First-principles data

| formula | space group | system | theory | remark | result | observed |
|---|---|---|---|---|---|---|
| Hf2Co6B | Fm-3m | - | TPSS | doubtful: it includes the strain energy of another functional's geometry | formation energy -0.44 eV per atom | - |
| C6H6IN | P2_1/m | - | PET-OMat-S+D3(BJ) (machine-learned potential) | - | volume 11.8 Å³ per atom | - |
| zinc gallium sulfide | P-3m1 | - | rev-vdW-DF2 | - | volume 20.6 Å³ per atom | - |
| ordered ScTe0.5Se0.5 | Cm | - | DFT-PBEsol | - | density of states within about 0.4 eV of the Fermi level 0.649 states/eV per atom; energy relative to the R3m order with 40% unlike pairs 92.04 meV/atom | - |
| MgYAg2 | P6_3/mmc | - | SOGGA11 | - | volume 23.1 Å³ per atom | - |
| MgZnCo4S8 | F-43m | -3% biaxial strain in the (111) plane, other dimensions held | GLLB-SC | - | calculated band gap 0.99 eV | - |
| zinc(II) oxide | P3m1 | [11-20] axis strained uniaxially by -1.2% | DD-RSH-CAM | - | calculated band gap 3.23 eV | unstrained ZnO (wurtzite, P63mc): band gap = 3.4 eV (300 K) |
| In3GaP2Sb2 | Pm | - | MACE-MPA-0 (machine-learned potential) | - | elastic Debye temperature 212.1 K | - |
| MoNi4 | R-3m | - | MACE-MPA-0 (machine-learned potential) | - | bulk modulus 215 GPa | - |
| Ag4InGa5 | Cm | on the lattice of Pd4InGa5 | SOGGA | - | density of states within about 0.2 eV of the Fermi level 0.308 states/eV per atom | - |
| Ti4NbMo3Fe4 | P2/m | external pressure of 4 GPa | DFT-PBEsol | - | volume 14.0 Å³ per atom | - |
| V6Cr2Mo3In | Immm | at 9 GPa | SCAN+rVV10 | - | density of states within about 0.4 eV of the Fermi level 0.730 states/eV per atom | - |
| CoNi3Pd2 | P3m1 | - | DFT (r2SCAN) | - | density of states within about 0.2 eV of the Fermi level 1.006 states/eV per atom; spin polarisation near the Fermi level -65.73 %; largest spin moment on one atom 1.969 μB | - |
| YGaN2 | C2/m | on the lattice of YInN2 | DFT (r2SCAN) | doubtful | hole mass (harmonic mean over directions) 0.388 m_e | - |
| Fe2Ir4Cu3 | C2/m | - | hybrid DFT (HSE06) | - | net magnetic moment 0.99 μB per atom | - |
| ScSeCl | Pmmn | on the lattice of ScSCl | optPBE-vdW | - | bulk modulus 43 GPa | - |